| formula | space group | method | width of the photon-energy range with hyperbolic dispersion [eV] | ⟨ε2^inter⟩ (800–2500 nm) |
|---|---|---|---|---|
| LaY2Mg3Rh2Pt | Amm2 | r2SCAN | 0.00 | 43 |
| Ta5W4Rh | P4/mmm | r2SCAN | 0.00 | 57 |
| Y2Cu3ZnGa4 | P-4m2 | r2SCAN | 0.00 | 27 |
| ordered Ba0.25Sr0.25Ca0.5Au | R-3m | r2SCAN | 0.00 | 27 |
| CaYTeSe | R3m | r2SCAN+rVV10 | 0.26 | 4.3 |
| BaMg3Zn | P6_3/mmc | r2SCAN | 0.00 | 35 |
| Ca2Ag2Al3 | C2/m | r2SCAN | 0.00 | 38 |
| KTl3(CO3)4 | R32 | r2SCAN | 0.00 | 2.5 |